| compound | symmetry | expt. | functional | E_f [eV/atom] |
|---|---|---|---|---|
| manganese orthosilicate | Fddd, orthorhombic | Mn2SiO4 (tephroite, Pnma): formation enthalpy -413.5 kcal/mol (298 K) | HSE06 | -2.38 |